{"formula": "cubic BaNbF7", "sg": "Pa-3, #205", "xc": "DFT-r2SCAN", "calculated VBM–CBM gap [eV]": 5.6}
{"formula": "C8H18N4O3", "sg": "C2/c", "xc": "DFT-HSE06", "calculated VBM–CBM gap [eV]": 6.3}
{"formula": "monoclinic Cs2Mn3PuF12", "sg": "C2/m, #12", "xc": "r2SCAN+U", "calculated VBM–CBM gap [eV]": 0.0}
{"formula": "monoclinic YScSe3", "sg": "C2/m, #12", "xc": "DFT-HSE06", "calculated VBM–CBM gap [eV]": 1.4}
{"formula": "tetragonal Rb2AgCdF6", "sg": "I4/mmm, #139", "xc": "DFT-HSE06", "calculated VBM–CBM gap [eV]": 2.3}
{"formula": "monoclinic HfZr2Fe2Pd2As4", "sg": "Pm, #6", "xc": "DFT-r2SCAN", "calculated VBM–CBM gap [eV]": 0.0}
{"formula": "Cd4TeSe3", "sg": "R3m", "xc": "DFT-HSE06", "calculated VBM–CBM gap [eV]": 0.9}
{"formula": "tetragonal Ti3PtO", "sg": "I4/mcm, #140", "xc": "DFT-r2SCAN", "calculated VBM–CBM gap [eV]": 0.0}
{"formula": "Rb2TlPaF8", "sg": "I-4m2", "xc": "DFT-HSE06", "calculated VBM–CBM gap [eV]": 4.9}
{"formula": "Th3PbC2", "sg": "P63/mmc", "xc": "DFT-HSE06", "calculated VBM–CBM gap [eV]": 0.0}
{"formula": "CsCrP2Se3S4", "sg": "C2", "xc": "DFT-HSE06", "calculated VBM–CBM gap [eV]": 2.7}
{"formula": "monoclinic CsNpPuO6", "sg": "C2/m, #12", "xc": "DFT-HSE06", "calculated VBM–CBM gap [eV]": 2.4}